First-principles data

compound; space group; case; functional; volume [Å^3/atom]
Pb3AsO4F3; P1, no. 1; -; SevenNet-0 (machine-learned potential); 20
SrAu2Ga2; P4/nmm, no. 129; at 4 GPa; DFT-LDA; 20